Computed values

Zr5In3 [P63/mcm], neutral In-on-Zr antisite (8-fold site), 32-atom cell, Zr-rich
functional: r2SCAN meta-GGA
defect formation energy: 1.53 eV

AgAuMgSr [R3m], (11-20) facet, slab thickness = 9.4 Å
functional: HSE06 hybrid DFT
remark: doubtful: it includes the strain energy of another functional's geometry
surface energy: 0.71 J/m2

Ir3PdCa6Sr4 [P1]
functional: r2SCAN meta-GGA
mean distance from Pd to its 9 nearest neighbours: 3.245 Å

ZnNiRh4 [C2/m]
functional: DFT-LDA
density of states within about 0.2 eV of the Fermi level: 1.481 states/eV per atom

strontium metatantalate (SrTa2O6) [C2/m], (010) facet, slab thickness = 7.7 Å
functional: HSEsol
theoretical band gap: 5.25 eV
observed: bulk SrTa2O6 (phase not stated): band gap 4.4 eV (powder)

ordered Ga0.8Al0.2As [Cm]
functional: r2SCAN meta-GGA
lattice constant a: 13.30 Å
lattice constant b: 4.012 Å
lattice constant c: 9.818 Å

gamma-CuBe, (110) facet, slab thickness = 3.8 Å
functional: HSE06 hybrid DFT
theoretical band gap: 0.00 eV

alpha-zinc orthovanadate, Ir_V defect, substituted fraction x = 1/4
functional: r2SCAN meta-GGA
substitution energy: 8.81 eV

InSc2Y3N6 [P4mm], Y_In^0 defect, 48-atom cell, chemical potentials of the pure elements
functional: DFT (PBEsol)
defect formation energy: -4.09 eV

ZrTl2Br6 [R-3], Nb_Zr defect, substituted fraction x = 1/4
functional: DFT-LDA
net spin moment of the cell: 0.996 μB
largest spin moment on one atom: 0.676 μB

NiIr3Sc4 [I4/mmm], Ru_Ir defect (site 1 of 2), substituted fraction x = 1/12
functional: r2SCAN+rVV10
density of states within about 0.4 eV of the Fermi level: 0.394 states/eV per atom

Pt2CoW [I4/mmm], Hf_W defect, substituted fraction x = 1/9
functional: r2SCAN+rVV10
substitution energy: -3.06 eV

PtIn2 [Fm-3m], Pb substituting for Pt, 1 in 8
functional: OFR2
remark: doubtful: it includes the strain energy of another functional's geometry
substitution energy: 2.07 eV

Zn6MgS7 [R3m], N_S defect (site 7 of 7), substituted fraction x = 1/21
functional: r2SCAN+D4
remark: doubtful: the moment doesn't fit the electron count, so bands are partly filled on this k-mesh
net spin moment of the cell: 0.582 μB
largest spin moment on one atom: 0.199 μB

Ni2Zr2Sb, thin film exposing the (100) face, ~10 Å thick, indexed on the ordered crystal's axes, outermost Ni replaced by Cu
functional: r2SCAN meta-GGA
density of states within about 0.2 eV of the Fermi level: 0.606 states/eV per atom

K2RbI3 [Immm], Ba_K defect, substituted fraction x = 1/10
functional: DFT (PBEsol)
remark: doubtful: it relaxed to a cell whose proportions differ from the given one's by over 8%
substitution energy: 0.74 eV